Computed values

At the MACE-MPA-0 (machine-learned potential) level, ordered LiIn0.5Ga0.5Se2 [I-4] shows an arithmetic mean of the Voigt and Reuss shear moduli of 16.86 GPa, a Hill-averaged Young's modulus of 42.86 GPa, a c11 of 42.81 GPa, a c12 of 19.54 GPa, a c13 of 27.33 GPa and a c33 of 51.57 GPa.
According to SevenNet-l3i5 (machine-learned potential), Mg2AlNO2 [Cmc2_1] has an arithmetic mean of the Voigt and Reuss shear moduli of 62.79 GPa, a Hill-averaged Young's modulus of 161.9 GPa, a Poisson's ratio (Hill) of 0.289, a longitudinal wave speed c_L in a polycrystal of 8.611 km/s, a S-wave velocity of the polycrystalline material of 4.690 km/s and a Debye temperature from elastic constants of 684.4 K.